OsPS (P2₁/c, No. 14) / the study of doping limits (r²SCAN+rVV10, against HSE06's band edges) / E_CBM − E_pin for n-type doping: 0.48 eV / EF − EV at the p-type doping limit: 0.52 eV
Ag3PSe4 (Pmn21) / the study of doping limits (r²SCAN, against HSE06's band edges) / E_CBM − E_pin for n-type doping: 0.72 eV / EF − EV at the p-type doping limit: -0.05 eV
BiInSe₃ (R3m, No. 160) / the study of doping limits (r²SCAN+rVV10, against HSE06's band edges) / E_CBM − E_pin for n-type doping: 0.09 eV / EF − EV at the p-type doping limit: -0.01 eV
CsBaAsS₄ (Pnma, No. 62) / the study of doping limits (r²SCAN, against HSE06's band edges) / E_CBM − E_pin for n-type doping: 0.56 eV
barium monoaluminate (Pnma, No. 62) / the study of doping limits (r²SCAN, against HSE06's band edges) / E_CBM − E_pin for n-type doping: 1.90 eV
Ba₃Sb₄ (Fdd2, No. 43) / the study of doping limits (r²SCAN+rVV10, against HSE06's band edges) / E_CBM − E_pin for n-type doping: -0.63 eV / EF − EV at the p-type doping limit: -0.27 eV
Bi₃InS₆ (P2₁/m, No. 11) / the study of doping limits (r²SCAN+rVV10, against HSE06's band edges) / E_CBM − E_pin for n-type doping: 0.28 eV
Ba₄Nb₂O₉ (P6₃/m, No. 176) / the study of doping limits (r²SCAN, against HSE06's band edges) / E_CBM − E_pin for n-type doping: 0.65 eV
Na₂ZrTe₃ (C2/m, No. 12) / the study of doping limits (r²SCAN, against HSE06's band edges) / E_CBM − E_pin for n-type doping: -0.20 eV / EF − EV at the p-type doping limit: -0.05 eV
Sc₄C₃ (I4̄3d, No. 220) / the study of doping limits (r²SCAN, against HSE06's band edges) / E_CBM − E_pin for n-type doping: -0.26 eV / EF − EV at the p-type doping limit: -0.43 eV
HgCd4S5 (R3m) / the study of doping limits (r²SCAN, against HSE06's band edges) / E_CBM − E_pin for n-type doping: -0.485 eV / EF − EV at the p-type doping limit: 0.22 eV
Sr₃Ga₂N₄ (Pnna, No. 52) / the study of doping limits (r²SCAN+rVV10, against HSE06's band edges) / E_CBM − E_pin for n-type doping: -0.07 eV / EF − EV at the p-type doping limit: 0.92 eV
enargite-type copper thiophosphate / the study of doping limits (r²SCAN, against HSE06's band edges) / E_CBM − E_pin for n-type doping: 1.07 eV / EF − EV at the p-type doping limit: -1.14 eV
Mg3Te2Se (Cc) / the study of doping limits (r²SCAN, against HSE06's band edges) / E_CBM − E_pin for n-type doping: -0.358 eV / EF − EV at the p-type doping limit: 0.28 eV
LiBaSb (P6₃/mmc, No. 194) / the study of doping limits (r²SCAN, against HSE06's band edges) / E_CBM − E_pin for n-type doping: -0.47 eV
TaRuSb (F4̄3m, No. 216) / the study of doping limits (r²SCAN+rVV10, against HSE06's band edges) / E_CBM − E_pin for n-type doping: -0.19 eV / EF − EV at the p-type doping limit: -0.08 eV